Calculated properties

r2SCAN gives TmWO4Cl in P-1 an average frequency weighted by the Tm partial VDOS of 129 cm⁻¹, an average frequency weighted by the W partial VDOS of 207 cm⁻¹, an average frequency weighted by the O partial VDOS of 459 cm⁻¹ and an average frequency weighted by the Cl partial VDOS of 170 cm⁻¹.
r2SCAN predicts that Pr₂Te₄O₁₁ in C2/c has an average frequency weighted by the Pr partial VDOS of 141 cm⁻¹, an average frequency weighted by the Te partial VDOS of 182 cm⁻¹ and an average frequency weighted by the O partial VDOS of 403 cm⁻¹.